| formula | space group | case | method | remark | energy relative to the unstrained cell [meV/atom] | mean in-plane stress, positive in tension [GPa] |
|---|---|---|---|---|---|---|
| orthorhombic barium metatitanate | - | (001) in-plane biaxial strain of -2.4%, no out-of-plane cell relaxation | PBE | - | 17.04 | -8.975 |
| rhombohedral CrZrCN | R3m | -0.5% (0001) biaxial strain | r²SCAN+rVV10 | not the ground state; doubtful | 1.030 | -2.826 |